Computed values

Calculations on In4Sb2Te9 (space group C2/m, no. 12) with r²SCAN+rVV10 (remark: doubtful: it includes the strain energy of another functional's geometry) yield a formation energy referenced to the P-3m1 phases of Sb2Te3 and In2Te3 of -20.71 meV atom⁻¹.